DFT results

With DFT-PBEsol, we obtain for LaZn4Ga2 [Cmmm, No. 65] (P = 5 GPa) a DOS within ~0.2 eV of EF of 0.295 states/eV per atom. Calculations on WFe3Ni4 [I4/mmm, No. 139] (P = 8 GPa) with DFT-r2SCAN yield a magnetization M of 1.07 Bohr magnetons per atom. With DFT-r2SCAN, we obtain for Co3Ni2 [P4/mmm] an elastic constant C13 of 159.5 GPa, an elastic constant C33 of 321.8 GPa, an elastic constant C44 of 142.9 GPa, a maximum spin magnetic moment on a single atom of 1.999 μ_B, a Poisson's ratio (Voigt–Reuss–Hill average) of 0.315 and a longitudinal sound speed in the polycrystalline material of 6.095 km s⁻¹. With CHGNet 0.3.0 (machine-learned potential), we obtain for stannite Cu2CdSnTe4 (+3% strain applied along the [110] axis) a strain-induced change in total energy of 0.779 meV per atom and a uniaxial stress (+ tensile, − compressive) of 0.268 GPa. With DFT-HSE06, we obtain for Co4RhNiAl6 [Imm2, No. 44] (-1% strain applied along the [001] axis) a DOS within ~0.4 eV of EF of 0.267 states/eV per atom, a spin polarization near the Fermi level of 10.79 % and a maximum spin magnetic moment on a single atom of 1.229 μ_B. Calculations on α-manganese(III) oxide [Ia-3, No. 206] with DFT-HSE06 yield a magnetization M of 1.60 Bohr magnetons per atom. With DFT-PBEsol, we obtain for Cr3Co [Pm-3n] (+0.8% uniaxial strain along [001]) a DOS within ~0.2 eV of EF of 1.449 states/eV per atom, a spin polarization near the Fermi level of -9.29 %, a maximum spin magnetic moment on a single atom of 0.684 μ_B, a magnetocrystalline anisotropy energy (positive for an easy axis) of -0.003 meV per atom, a magnetocrystalline anisotropy energy density (positive for an easy axis) of -0.051 MJ/m³ and an orbital part of the moment on the most strongly magnetic element of 0.035 μ_B. With PET-OMAD-S (machine-learned potential), we obtain for zinc gallate spinel (+1.5% (001) biaxial strain, out-of-plane dimension fixed) a strain-induced change in total energy of 5.487 meV per atom and an average of the two in-plane principal stresses (tension taken as positive) of 5.452 GPa.